Simulation summary

Mo7 Nb4 Pb1 Ti4 in Immm, close pair / DFT (r2SCAN) / DOS within ~0.4 eV of E_F: 0.941 states/eV per atom